Calculated properties

## LaMg₈Zn₄ [I4/mmm], point defect V(Mg)× (12-fold site), 52-atom cell, from the pure elements
hybrid DFT (HSE06) results
remark: doubtful: it includes the strain energy of another functional's geometry
defect formation energy: 1.33 eV

## Pb₄S₄SeSn [C2/m], point defect V(Pb)× (next to 6 S), 30-atom cell, from the pure elements
MACE-MPA-0 (machine-learned potential) results
defect formation energy: 1.26 eV

## InAl5 [P4/mmm], neutral In-on-Al antisite (site 2 of 3), 54-atom cell, In-rich
DFT (PBEsol) results
defect formation energy: 0.66 eV

## AsKRb₂ [P6₃/mmc], point defect V(As)×, 32-atom cell, from the pure elements
DFT (r2SCAN) results
defect formation energy: 2.95 eV

## Ga₂InSe₂Te [P3m1], point defect V(Ga)× (next to 1 In and 3 Te), 48-atom cell, from the pure elements
rVV10 results
defect formation energy: 1.97 eV

## AuCu₂Sn₃ [P3̄m1], point defect V(Sn)× (site 1 of 3), 36-atom cell, from the pure elements
optB88-vdW results
remark: doubtful: it includes the strain energy of another functional's geometry
defect formation energy: 1.55 eV

## MgS₂Te₂Zn₃ [Pm], point defect V(Zn)× (site 2 of 3), 32-atom cell, from the pure elements
r²SCAN+D3(BJ)-ATM results
defect formation energy: 2.85 eV

## Cl₆MgV₂ [C2/m], point defect Vac(V)×, 27-atom cell, from the pure elements
rVV10 results
remark: not the ground state
defect formation energy: 0.37 eV

## Pb₃S₂Se₂Sn [Cmmm], point defect V(Se)×, 32-atom cell, from the pure elements
DFT (PBEsol) results
defect formation energy: 2.01 eV

## AgCa₃Pd₂ [P4/mmm], point defect V(Ca)× (13-fold site), 24-atom cell, from the pure elements
hybrid DFT (HSE06) results
remark: doubtful: it includes the strain energy of another functional's geometry
defect formation energy: 1.87 eV

## Cu₂RhSc [P4/mmm], point defect V(Rh)×, 32-atom cell, from the pure elements
DFT (r2SCAN) results
defect formation energy: 2.47 eV

## Zr3WN6 [Cmc21], neutral W vacancy, 40-atom cell, from the pure elements
hybrid DFT (HSE06) results
remark: doubtful: it includes the strain energy of another functional's geometry
defect formation energy: 4.54 eV

## Mg2Zr2Ti [I4/mmm], neutral Zr interstitial, 65-atom cell, from the pure elements
SOGGA results
remark: doubtful: it includes the strain energy of another functional's geometry
defect formation energy: 2.71 eV

## Ba₂GaPt₃ [Pmm2], point defect Baᵢ×, 24-atom cell, from the pure elements
DFT (PBEsol) results
defect formation energy: 1.26 eV

## OScY₃ [Pm3̄m], point defect V(Sc)×, 35-atom cell, from the pure elements
hybrid DFT (HSE06) results
remark: doubtful: it includes the strain energy of another functional's geometry
defect formation energy: 1.39 eV

## La5Ru2Au [Fmmm], neutral Ru vacancy, 32-atom cell, from the pure elements
r²SCAN+SOC results
defect formation energy: 1.15 eV